Computed values

## Ti2Pt2GeSi (R3m), neutral Ge vacancy (site 2 of 2), 48-atom cell, from the pure elements
rev-vdW-DF2 results
remark: doubtful: it includes the strain energy of another functional's geometry
formation energy E_f: 3.86 eV